KAlTe₂ [C2/c] was studied in HSE06+D3, where its volume per atom equals 33.0 Å³/atom.
Within r2SCAN+rVV10, Ca₂CdTeO₆ [P2₁/c] is found to have a modulus of elasticity in shear of 59 GPa and an E of 155 GPa.